With HSE06, we obtain for the (1 1 0) surface plane of Cu₂GaMn in No. 225 (6.2 Å slab) a theoretical band gap of 0.0 eV.